Computed values

| formula | case | functional | remark | electron barrier (interface that the polarization points away from) [eV] | electron barrier (interface that the polarization points toward) [eV] | hole barrier (interface that the polarization points away from) [eV] | hole barrier (interface that the polarization points toward) [eV] |
|---|---|---|---|---|---|---|---|
| shorted capacitor of wurtzite AlN (0001) on Pt(111) and under Ti-ended TiN(111) | 8 cation planes thick, fcc Pt and rock-salt TiN strained to fit the film, abrupt single-domain model, polarized toward the top interface | PBEsol on r2SCAN+rVV10 geometries | the same calculation in HSE06 missed its lab check; an electrode reconstructed | 2.96 | 2.15 | 1.24 | 2.05 |